We ran r²SCAN on TlSe-type InTlTe2 ((100) biaxial strain, ε = -1%) and found that its theoretical energy band gap is 0.92 eV. As measured, unstrained InTlTe2 (I4/mcm) has a band gap of 0.86 eV (indirect).